Computed values

Within r2SCAN, the neutral strontium vacancy (V_Sr) (next to 12 Al and 4 Sr) in trigonal ordered Sr₀.₇₅Ca₀.₂₅Al₂ [P3m1] (calculated in a cell of 36 atoms) is found to have a mean density of states in a window of roughly ±0.4 eV centred on EF of 0.461 states/eV per atom.

A neutral Pt vacancy in BaPtZn [P63/mmc] (24-atom cell) was studied in HSE06, where its mean density of states in a window of roughly ±0.4 eV centred on EF equals 0.387 states/eV per atom.

A substitutional phosphorus impurity at the oxygen site (P_O) (site 2 of 3) in monoclinic O₅Ru₂ [C2/c] (site fraction 1/20) was studied in HSE06, where its mean density of states in a window of roughly ±0.4 eV centred on EF equals 0.381 states/eV per atom.

The neutral tin vacancy (V_Sn) (11-fold site) in monoclinic Au₃Ca₂Sn₂ [C2/m] (calculated in a cell of 42 atoms) was studied in N12, where its mean density of states in a window of roughly ±0.4 eV centred on EF equals 0.371 states/eV per atom.

monoclinic Al₃Au₂HfPtTiZr [Pm] was studied in LDA, where its mean density of states in a window of roughly ±0.4 eV centred on EF equals 0.513 states/eV per atom.

A substitutional lithium impurity at the titanium site (Li_Ti) in corundum-type O₃Ti₂ [R3̄c] (site fraction 1/16) was studied in r2SCAN, where its mean density of states in a window of roughly ±0.4 eV centred on EF equals 0.402 states/eV per atom.

Within r²SCAN+rVV10, a substitutional iron impurity at the nickel site (Fe_Ni) (site 4 of 5) in monoclinic Ge₈Ni₇Pt [Cm] (site fraction 1/14) is found to have a mean density of states in a window of roughly ±0.4 eV centred on EF of 0.303 states/eV per atom.

Within vdW-DF-cx, a substitutional tungsten impurity at the niobium site (W_Nb) in L10 IrNb (x_W = 4.17%) is found to have a mean density of states in a window of roughly ±0.4 eV centred on EF of 0.809 states/eV per atom.